Calculated properties

Task: estimate the transition-state theory on HSE06-D3(BJ)//r2SCAN+rVV10 result for the etch step (*C)SiH3 + H(g) → *C• + SiH4(g) (H• breaking the last Si-C back bond, from the Si side; once the site has reacted with 2 H2) on H-terminated 4H-SiC(0001) (one H per surface Si atom) (cell area 0.98 nm²) (remark: this method missed its lab check on barriers; a lower path may exist; on the hexagonally stacked one of this polytype's two terraces; other bonds change too; semilocal DFT tends to lower or remove radicals' barriers).
Answer: log10 of the forward rate per vacant site (s⁻¹) from the gas at a reactant partial pressure of 1 Torr and 25 °C 1.4, log10 of the forward rate per vacant site (s⁻¹) from the gas at a reactant partial pressure of 1 Torr and 250 °C 3.2 and log10 of the forward rate per vacant site (s⁻¹) from the gas at a reactant partial pressure of 1 Torr and 600 °C 4.1

Q: What does transition-state theory on r2SCAN+rVV10 give for the etch step (*Ge)GeCl3 + Cl(g) → *Ge• + GeCl4(g) (Cl• breaking the last Ge-Ge back bond; once the site has reacted with 2 Cl2) on mono-Cl-terminated Ge(100)-(2×1) (one Cl bonded to each dimer atom) (1.28 nm² supercell) (remark: this method missed its lab check on barriers; includes the strain of a crowded layer; semilocal DFT tends to lower or remove radicals' barriers; without the halogen atom's spin-orbit coupling)?
A: The base-10 logarithm of the forward rate per unoccupied site in s⁻¹, from the gas at 1 Torr, 25 °C is 4.2, the base-10 logarithm of the forward rate per unoccupied site in s⁻¹, from the gas at 1 Torr, 250 °C is 4.2 and the base-10 logarithm of the forward rate per unoccupied site in s⁻¹, from the gas at 1 Torr, 600 °C is 4.2.